Calculated properties

gaseous SnS2 (name: tin disulfide) was studied in ωB97X-D3(BJ), where its ZPE equals 0.079 eV.

Within HSE06, Au_i in Si (net spin 1 μB at charge 0 and 0 μB at charge -1, in a metastable form at charge 0) (remark: one charge is never the lowest (negative U); from an extrapolated curve; such values missed their lab check) is found to have a Franck–Condon energy E_FC in final charge state -1, from the ground-state geometry of initial charge state 0 of 0.77 eV.

Pt(MeCp)Me3 adsorbed on amorphous HfO2 with 6.7 OH per nm² (coverage 0.84 per nm², intact) was studied in RPBE-D3//r²SCAN+rVV10 (remark: not checked against measurements; one small patch, and a learned potential made the glass), where its adsorption energy E_ads (negative = exothermic) equals -1.11 eV.

an intermediate of the gas-phase ligand exchange Nb((CH3)3CN)(N(CH3)2)3 + AlH3 → NbH((CH3)3CN)(N(CH3)2)2 + AlH2(N(CH3)2) (singlet, with both the old and the new bonds) was studied in ωB97X-D3(BJ), where its entropy change from the isolated reactants at 298 K and 1 bar equals -166.7 J/(mol K), its d(Nb–Al) of the additional bond between the reactants equals 2.94 Å, its Mayer bond index of the additional Nb–Al bond joining the two reactants equals 0.22 and its Σq_Hirshfeld (atoms of reactant 1) equals 0.19 e.

An O atom (of a hydroxyl; neighbours Ga at 1.97 Å (which has 4 O), In at 2.19 Å (6 O); H at 0.969 Å; 0.97 Å from the defect) at interstitial H (charge -1; as a hydroxyl; nearest metals Ga at 2.4 Å, Ga at 2.5 Å, Zn at 2.5 Å, Ga at 2.8 Å and In at 2.8 Å) in a-InGaZnO4 obtained at a quenching rate of 3 K ps⁻¹ was studied in r²SCAN (remark: such values missed their lab check; a learned potential made the glass; the structure isn't a minimum in HSE06; metals trap two of the electrons, and in HSE06 such forms are almost never as stable as charge +1; includes a lasting rearrangement of the glass), where its ¹⁷O quadrupole coupling constant (C_Q) equals -6.56 MHz and its quadrupole asymmetry parameter η equals 0.68.

An In atom (neighbours O at 2.05, 2.07, 2.08, 2.21 and 2.23 Å; nearest metal In at 2.94 Å; 4.87 Å from the defect) at an O vacancy holding two H (charge +1; as H2; the missing O was bonded to 1 In and 2 Ga; nearest metals Ga at 1.8 Å, In at 2.1 Å, Ga at 3.0 Å, Ga at 3.0 Å and Ga at 3.2 Å) in amorphous In-Ga mixed oxide with a molar In-to-Ga ratio of 1:1 was studied in LAK on r²SCAN geometries (remark: not checked against measurements; a learned potential made the glass; it may ionize in a larger cell; the isotropic part lacks core polarization; this form is never the stable one in HSE06), where its isotropic hyperfine interaction with the indium-115 nucleus equals 146 MHz, its smallest-magnitude eigenvalue of the In-115 hyperfine matrix equals 143 MHz, its principal ¹¹⁵In hyperfine coupling constant of intermediate magnitude equals 143 MHz and its strongest principal hyperfine coupling to the indium-115 nucleus equals 152 MHz.

Within one-shot HSE06 on r²SCAN+rVV10 orbitals and geometries, a free-standing (101) slab of polar orthorhombic (Pca21) Hf0.5Zr0.5O2 with 8 cation layers (polar axis c, Hf and Zr in alternate planes, with 3 H2O taken up on each face per 37 Å² cell) (remark: not checked against measurements; it may have no barrier to the lower form; sensitive to the arrangement of H; only metastable; the k-mesh can miss a band edge) is found to have an ionisation energy E_I on the P+ side of 4.60 eV, an IP (P⁻ surface) of 7.46 eV, a χ (P⁺ surface) of 0.82 eV, an EA of the negatively polarized surface of 3.67 eV and a calculated bandgap energy (counting any surface states) of 3.78 eV.

An In atom (bonded to 5 O; 2.72 Å from the defect) at interstitial H (charge +1; as a hydroxyl; nearest metals Zn at 2.3 Å, In at 2.5 Å, Zn at 2.6 Å, In at 2.7 Å and Zn at 3.2 Å) in amorphous In-Ga-Zn oxide (In:Ga:Zn = 1:1:2) was studied in r²SCAN (remark: not checked against measurements; a learned potential made the glass; without the cell's charged background, about 0.2 eV higher per unit of positive charge; with the core hole its sign may differ), where its initial-state In 1s core-level binding energy shift relative to the In average in the defect-free film equals -0.32 eV and its initial-state contribution to the In 1s binding energy shift, referenced to the same atom with no defect present equals 0.18 eV.

Within r²SCAN+rVV10, the reaction SiMe3(NHSiMe3) → SiMe3* + NHSiMe3* (SiMe3(NHSiMe3) = hexamethyldisilazane) on bare Ru(0001) slab (1.01 nm² cell) (remark: not checked against measurements) is found to have an E(adsorbed products) − E(separated reactants) of -2.01 eV.

Within r²SCAN-D4//PBE0-D3(BJ), the gas-phase reaction WCl4(OH)2 → WCl4(OH) + OH (remark: not checked against measurements) is found to have an enthalpy of bond dissociation at 298 K of 311.6 kJ mol⁻¹.

P_i in 3C-SiC (space group F-43m) (in the lowest form on its migration path) was studied in r²SCAN (remark: a rival form or path lies close; not checked against measurements), where its relaxation volume of the defect with charge +1, electron chemical potential at the VBM equals 25.1 Å³ and its relaxation volume in charge state +1 with the Fermi level at the conduction band minimum equals 24.6 Å³.

ScNi4As2 (space group P42/mnm) (r2SCAN structure) was studied in LAK, where its product of bulk resistivity and electron mean free path for current along a, with constant mean free path equals 23.8 ×10⁻¹⁶ Ω m², its (ρ₀λ)_c, constant mean free path equals 10.7 ×10⁻¹⁶ Ω m² and its resistivity × mean free path (constant MFP, based on direction-averaged conductivity) equals 16.9 ×10⁻¹⁶ Ω m².

A N_O-N_O pair in ZnO (charge -1, spin 1/2, about Cs symmetry, nucleus: N with 4 Zn at 1.93 to 1.96 Å, part of the defect and with the most spin, mean of 2 alike) was studied in HSE06, where its ¹⁴N isotropic hyperfine coupling constant equals 19.3 MHz, its b(¹⁴N) in A∥ = a + 2b equals 19.4 MHz, its ¹⁴N NQCC equals 3.20 MHz, its η equals 0.05, its Voronoi atomic spin population ρ equals 0.398 electrons and its s-projected spin magnetization within the atom's PAW sphere equals 0.012 electrons.

adsorbed O3 on the Si0.5Ge0.5(100)-2×1 surface with singly Cl-terminated dimers (one Cl per dimer atom) (coverage 0.82 per nm², reacted: split into 2 × O (on Si) and O (on Ge and Si), 2 O-O bonds opened) was studied in HSE06-D3//r²SCAN+rVV10 (remark: not checked against measurements; one random arrangement of the alloy; other products may be lower), where its energy of reactive adsorption from the gas phase, negative for exothermic adsorption equals -12.22 eV.

Within r²SCAN, P21/c Hf0.5Zr0.5O2 with 12.5% of the cations replaced by Gd, charge-balanced by O vacancies at 3.12% site concentration (clamped to the polar phase's (001) plane at 0% biaxial strain, in its own lowest orientation, one quasi-random Hf14Zr14Gd4O62 cell) (remark: not checked against measurements) is found to have a smallest pseudocubic lattice constant of 5.098 Å, an intermediate pseudocubic lattice parameter of 5.285 Å and a longest pseudocubic lattice parameter of 5.339 Å.

Within scalar-relativistic r²SCAN, an isolated O⁰–Rb⁰ atom pair (lowest electronic state found) is found to have an E_HOMO at R = 0.15 Å of -4.44 eV, an E_HOMO at R = 0.2 Å of -4.43 eV, an E_HOMO at R = 0.25 Å of -3.96 eV, an E_HOMO at R = 0.3 Å of -4.01 eV, an E_HOMO at R = 0.35 Å of -4.26 eV and an E_HOMO at R = 0.4 Å of -4.51 eV.

Within ωB97M-V//ωB97X-D3(BJ), the gas-phase dissociative ionization e⁻ + SiEt2 → SiEt + C2H5⁺ + 2 e⁻ (remark: not checked against measurements) is found to have a thermodynamic threshold energy at 0 K of 11.03 eV.

a 4-atom In cluster on bare NiSi(010), in the setting Pnma, whose b is the shortest axis (lowest form found, unreacted with the surface) was studied in RPBE (remark: the same calculation in r2SCAN+rVV10 missed its lab check; a larger cell may hold a lower, longer shape; the thin slab distorts; the surface is metastable, as it has a lower form), where its energy per atom to break the cluster up completely into isolated adatoms on the surface equals -0.15 eV, its ΔE for detaching one adatom to infinite separation on the surface equals -0.38 eV, its binding energy per atom relative to free atoms (positive = bound) equals 2.47 eV and its fragmentation energy into adsorbed clusters of 2 and 2 atoms equals -0.34 eV.

O_i in GaN (net spin 1 μB at charge -1 and 0 μB at charge -2, in a metastable form at charge -2) was studied in HSE06 + one-dimensional multiphonon theory (remark: one charge is never the lowest (negative U); depends on where the coupling is taken; such values missed their lab check badly, and real capture can be far faster), where its σ_n (direct multiphonon, 300 K, q = -1) equals 1.1e-19 cm², its σ_n (direct multiphonon, 150 K, q = -1) equals 1e-20 cm², its σ_n (direct multiphonon, 450 K, q = -1) equals 3.3e-19 cm², its direct multiphonon rate coefficient for electron capture at T = 300 K into the defect with initial charge q = -1 equals 2.8e-12 cm³/s and its apparent activation energy for thermally activated electron capture, from σ_n(T) near 300 K, capture at charge -1 equals 0.08 eV.

The reaction C10H23OSi* + H* → C10H24OSi at a full inhibitor layer of (dimethylamino)dimethyl(octyl)silane (bound by SiMe2(nOct)(NMe2) + H* → SiC10H23* + C2H7N; 2.7 per nm²) on a-Al2O3 slab with 7.2 surface OH per nm² (1.11 nm² cell) was studied in optB88-vdW//r²SCAN+rVV10 (remark: r2SCAN+rVV10 missed its lab check on layers' densities and losses; crowded by its periodic images; one patch of a glass that a learned potential made; the slab has a lower form), where its energy barrier to reaction equals 0.34 eV.

Cd_Rh in Rh (space group Fm-3m) was studied in RPBE + defect scattering theory, where its Δρ_0/c in the dilute limit equals 3.01 μΩ cm per at.%.

the F adatom on AlN(0001) with 3/4 of the top-layer Al atoms capped by NH2 and 1/4 by NH3 (coverage 1.00 per nm²) was studied in r²SCAN+rVV10 (remark: the slab has an unscreened polarization field), where its Bader net charge on the adsorbed molecule or its fragments equals -0.81 e, its vacuum energy level shift on adsorption equals 0.94 eV and its adsorbate spin magnetic moment from Hirshfeld partitioning (absolute value) equals 0.00 Bohr magnetons.

Ru on Ti's site in tetragonal BaTiO3 (space group P4mm) was studied in HSE06 (remark: the perfect host is probably unstable at 0 K; less sure for a partly filled d or f shell; a charge may not be stable; the host's gap is unsure), where its (3+/4+) defect level above the top of the valence band equals 0.08 eV, its (3+/4+) defect level below the bottom of the conduction band equals 3.29 eV, its (2+/3+) defect level above the top of the valence band equals 0.29 eV and its (2+/3+) defect level below the bottom of the conduction band equals 3.08 eV.

Within HSE06 on r²SCAN geometries, an H atom (neighbours Ga at 1.56 Å (which has 4 O); nearest O at 2.55 and 2.58 Å) at interstitial H (charge -1; as H on metal; nearest metals Ga at 1.6 Å, Ga at 2.5 Å, Ga at 2.8 Å, Ga at 3.0 Å and Ga at 3.3 Å) in amorphous Ga-Zn mixed oxide with a molar Ga-to-Zn ratio of 5:1 (remark: such values missed their lab check, which had only other elements; a learned potential made the glass; usually not the lowest form at this charge) is found to have a ²H C_Q of 0.073 MHz and a quadrupole asymmetry parameter η of 0.08.